Calculated properties

AM05 predicts that Bi2O8SbV in I-4, tetragonal (external pressure of 10 GPa) has an average volume per atom of 12.5 Å3/atom.

HSE06 predicts that AgCl4Cu3 in I-42m, tetragonal has an average volume per atom of 21.9 Å3/atom.